At the r2SCAN level, ordered BeGeAs0.5P1.5 [Pc, #7] shows a shear modulus of 68 GPa and a Young's modulus of 161 GPa.

According to r2SCAN, Sc6Nb2C7 [P4332, #212] has a shear modulus of 116 GPa and a Young's modulus of 280 GPa.

At the r2SCAN level, CaNiRuB2 [I-4m2, #119] shows a shear modulus of 72 GPa and a Young's modulus of 173 GPa.

According to r2SCAN+rVV10, HgBeO2 [P-1] has a shear modulus of 30 GPa and a Young's modulus of 79 GPa.

At the r2SCAN level, LiAlSi2As4 [I-4, #82] shows a shear modulus of 39 GPa and a Young's modulus of 97 GPa.

According to r2SCAN, Ca4La5Ge10 [Cmmm, #65] has a shear modulus of 39 GPa and a Young's modulus of 97 GPa.

According to r2SCAN, Lu17Al15O48 [R-3, #148] has a shear modulus of 90 GPa and a Young's modulus of 230 GPa.

At the r2SCAN level, CsMg4B3N6 [C2/m] shows a shear modulus of 26 GPa and a Young's modulus of 71 GPa.